Calculated properties

[r2SCAN] Mn2Al5Ge5 [#63]: electrons per atom (filled shells, Ge 4p) = 3.0, band centre from the Fermi level (filled shells, Ge 4p) = -3.68 eV
[r2SCAN+rVV10] IrHCl4 [#15]: cohesive energy with spin-orbit coupling = 3.06 eV/atom
[r2SCAN+U+rVV10] CdMnIn2Cl6 [#148]: nearest neighbours (Mn–Cl) = 2.51 Å, nearest neighbours (Cd–Cl) = 2.61 Å, nearest neighbours (In–Cl) = 3.17 Å
[r2SCAN+rVV10] Sr2NiGa [#160]: interband ε2 (0.5 eV) = 59, interband ε2 (0.75 eV) = 22, interband ε2 (1 eV) = 19, interband ε2 (1.25 eV) = 20, interband ε2 (1.5 eV) = 13, interband ε2 (2 eV) = 7.8
[HSE06] CaCu4P2 [#136]: theoretical band gap = 0.00 eV
[r2SCAN+rVV10] Cu2GaTe3 [Cc]: plasma frequency = 3.02 eV, rms Fermi velocity = 4.80 ×10⁵ m/s, resistivity times mean free path = 27.9 ×10⁻¹⁶ Ω m², lowest plasma frequency = 2.69 eV, highest plasma frequency = 3.40 eV, resistivity times mean free path along best axis = 22.1 ×10⁻¹⁶ Ω m²
[HSE06] InPO4·H2O [#2]: theoretical least direct gap = 5.68 eV, theoretical band gap with spin-orbit coupling = 5.54 eV
[r2SCAN+rVV10] MgRh2Bi4 [R-3m]: resistivity times mean free path along worst axis = 35.3 ×10⁻¹⁶ Ω m²
[r2SCAN] PrPt5 [P6/mmm] (remark: metallic, and in good metals electrons carry most of the heat): bulk over shear modulus = 2.53, longitudinal sound speed = 4.27 km/s, transverse sound speed = 2.17 km/s, mean sound speed = 2.43 km/s, Debye temperature = 274 K, minimum lattice thermal conductivity = 0.68 W/(m K)
[r2SCAN+U] Cs2CeInCl6 [#59]: mean Bader charge (Cs) = 0.90 e, mean Bader charge (Ce) = 2.07 e, mean Bader charge (In) = 0.82 e, mean Bader charge (Cl) = -0.78 e
[r2SCAN] Sc3O2F5 [#62]: energy of formation = -4.14 eV/atom
[r2SCAN+rVV10] Rb3Sn2Br4Cl3 [#44]: theoretical least direct gap = 1.84 eV, theoretical band gap with spin-orbit coupling = 1.65 eV
[r2SCAN+rVV10] C9H9Br3N2O3 [#2]: shear modulus = 6.2 GPa, Young's modulus = 16.3 GPa, Poisson ratio = 0.30, density = 2.36 g/cm³, hydrostatic bulk modulus = 12.0 GPa, universal anisotropy index = 13
[r2SCAN+U] Ba2InMoO6 [R-3m]: field gradient Vzz (In) = 0.34 ×10²¹ V/m², field gradient's asymmetry (In) = 0.00, quadrupole coupling size (In) = 6.30 MHz, highest NQR line (In) = 1.05 MHz
[r2SCAN] Rh2NiGa [P4/mmm]: resistivity times mean free path along worst axis = 14.6 ×10⁻¹⁶ Ω m², spin polarisation of current = 5 %
[r2SCAN+rVV10] C18H8BrCl2F3N4 [P-1]: mean Bader charge (C) = 0.32 e, mean Bader charge (H) = 0.10 e, mean Bader charge (N) = -1.01 e, mean Bader charge (Br) = -0.07 e, mean Bader charge (Cl) = -0.20 e, mean Bader charge (F) = -0.68 e
[r2SCAN] Cu3MnS4 [P-43m]: gap slope with pressure = -67.2 meV/GPa, theoretical gap slope with log volume = 2.98 eV, theoretical least direct gap slope with log volume = 2.82 eV, log moment slope with log volume = 0.07, hydrostatic bulk modulus = 44.4 GPa
[r2SCAN+rVV10] La6Ge2Te3Se [#12]: energy of formation = -1.72 eV/atom
[r2SCAN shifted to the HSE06 gap] BaCeO3 [#74]: onset of direct absorption at 1 per μm = 4.46 eV, theoretical onset above band gap = 0.34 eV, onset of direct absorption at 10 per μm = 4.65 eV, direct absorption at 589 nm = 0.00 per μm, efficiency of an ideal solar cell 0.5 μm thick by direct absorption = 0.0 %
[r2SCAN] Y2Pd5Pt [Pbam]: colour CIELAB (L*) = 77, colour CIELAB (a*) = -2, colour CIELAB (b*) = -8, colour CIELAB (C*) = 8
[r2SCAN] Sr5In2As [#140]: energy of formation = -0.64 eV/atom
[r2SCAN+rVV10] Cu3P2Se8 [#164]: electron density of states mass = 8.1 m_e, effective density of conduction states at 300 K = 5.8e+20 per cm³, distance to the next conduction band of its spin = 0.03 eV, hole mass = 1.8 m_e, hole density of states mass = 2.6 m_e, effective density of valence states at 300 K = 1.1e+20 per cm³
[r2SCAN] BaPt2Cu3 [#191]: absorption of a small sphere in water (400 to 700 nm) = 19 μm²/μm³, absorption of a small sphere in water (700 to 1350 nm) = 5.9 μm²/μm³
[r2SCAN] Ag5In [C2/m]: mean Bader basin volume (Ag) = 18.0 Å³, mean Bader basin volume (In) = 18.1 Å³